With LC-ωPBE, we obtain for In2O3 (space group C2/m, No. 12) a lowest zone-center optical phonon frequency (negative if imaginary) of 62.93 cm-1.
Calculations on MgCaSe2 (space group R3m, No. 160) with GAM yield a B0 of 34 GPa.
Calculations on Sc3Zr (space group Pm-3m) with SOGGA (remark: doubtful) yield a Fermi velocity averaged over the Fermi surface of 1.970 10⁵ m/s.
Calculations on VTa2 (space group P-3m1, No. 164) with r2SCAN meta-GGA yield a phonon-limited basal-plane resistivity at room temperature of 32.55 uOhm cm, a c-axis electron-phonon resistivity at room temperature of 26.32 uOhm cm, an electron-phonon interaction constant lambda of 1.134 and an electronic MFP λe (T = 300 K) of 2.083 nm.
Calculations on Ca3MgPSbI2 (space group Pm, No. 6) with r2SCAN+rVV10 yield a hole conductivity effective mass (directional harmonic mean) of 0.526 m_e.
With r2SCAN meta-GGA, we obtain for HgTlInSnI4 (space group Cm, No. 8) (remark: doubtful) a hole conductivity effective mass (directional harmonic mean) of 0.385 m_e.
Calculations on ZnIn2SiO6 (space group R3) with B3LYP yield a calculated smallest direct gap of 4.119 eV.
With DFT-LDA, we obtain for SnCd2Zn2Te5 (space group R3m, No. 160) a calculated smallest direct gap of 0.736 eV.
Calculations on MnNiPdS6 (space group P312, No. 149) with rVV10 (remark: not the ground state; doubtful: it relaxed to a cell whose proportions differ from the given one's by over 8%) yield a net magnetic moment μ of 0.3 μB/atom.
Calculations on SrCdAsI (space group R-3m) with LDA (VWN) yield an effective mass of electrons of 0.11 m_e.
Calculations on Cu2SnSiO6 (space group Pmm2, No. 25) (shear strain of +1.5% between the [100] and [010] directions) with PBEsol+DMFT (remark: not the ground state) yield a maximum long-time d-shell magnetic moment in the paramagnetic phase of 0.859 Bohr magnetons and a maximum equal-time d-shell moment of 0.941 Bohr magnetons.
Calculations on Zr2TeSe3Cl4 (space group Cm) with r2SCAN meta-GGA (remark: doubtful: it includes the strain energy of another functional's geometry) yield a ZrSe2Cl2–ZrTe2Cl2 mixing energy (C2/m endmembers as reference) of -10.24 meV/atom.